{"formula": "non-crystalline InGaZnO4", "case": "O atom (bonded to 1 In and 3 Zn; to 1 In and 2 Zn without the defect; 2.75 Å from the defect) at interstitial H (charge -1; as H on metal; nearest metals Zn at 1.6 Å, In at 1.9 Å, Zn at 2.6 Å, Ga at 3.0 Å and In at 3.3 Å)", "xc": "r2SCAN", "remark": "such values missed their lab check; a learned potential made the glass; usually not the lowest form at this charge", "nuclear quadrupole coupling constant C_Q of ¹⁷O [MHz]": 2.68, "asymmetry parameter η of the electric field gradient tensor": 0.82}